{"compound": "MgHfO3", "space_group": "R3c", "method": "SevenNet-l3i5 (machine-learned potential)", "average volume per atom [Å^3/atom]": 11.6}
{"compound": "L12 YPt3", "space_group": "Pm-3m", "system": "neutral yttrium vacancy, periodic cell with 32 atoms", "method": "GGA-PBE", "N(E) within ~0.4 eV of EF [states/eV per atom]": 0.725}
{"compound": "Mg4SnSiO8", "space_group": "F-43m", "method": "HSE06@PBE", "calculated maximum gap around the Fermi energy [eV]": 4.766, "calculated electronic gap between occupied and empty levels [eV]": 4.766}
{"compound": "NbMoS3Se", "space_group": "Cm", "method": "PBE+D3(BJ)", "mean interlayer d-spacing [Å]": 5.941}